Within HSE06 + transition-state theory with r2SCAN prefactors, an O vacancy in amorphous InGaZnO4 of low density (5.24 g/cm³) (168-atom sample no. 4) (remark: a learned potential made the glass; not checked against measurements) is found to have an Arrhenius activation energy of the defect diffusivity (q = +2, 100–400 °C) of 1.70 eV and a log₁₀(D₀ / cm² s⁻¹) for charge state +2, 100–400 °C of -2.8.